Calculated properties

threefold F in HfO2, 3 nm on 1.6 nm of SiO2 with a dipole of +0.2 V
functional: VASP (PBEsol, Makov-Payne)
EB: 0.000 eV
log10 threshold voltage drift (mV): -0.388
log₁₀ of the leakage current density through the gate stack in A/cm²: -5.00
common logarithm of the RTN level in µV: 2.23